Simulation summary

AuPd2Sn (P-6m2) by DFT (PBEsol) (remark: doubtful: it relaxed to a cell whose proportions differ from the given one's by over 8%) => K_0 133 GPa